According to SG4, MgBeSn2P2As2 [P1] has a ΔEf of -0.18 eV/atom.